Simulation summary

ωB97M-V//r2SCAN+rVV10 run on amorphous InGaZnO₄ with 6.9 OH groups per square nanometer, reaction O-H* + Si(OEt)4 → O-Si(OEt)3* + EtOH (first ligand exchange), 1.16 nm² cell (remark: r2SCAN+rVV10 missed its lab check on barriers; a more strongly bound state lies off this path; one patch of a glass that a learned potential made) finished: forward reaction barrier from the adsorbed state = 0.75 eV
r2SCAN+rVV10 run on pristine W(110), reaction Et2S → C4H9S* + H* (by C-H scission; Et2S = diethyl sulfide), 1.13 nm² cell (remark: this method missed its lab check on barriers) finished: transition-state energy relative to the adsorbed state = 0.62 eV, transition-state energy relative to the separated reactants = -1.87 eV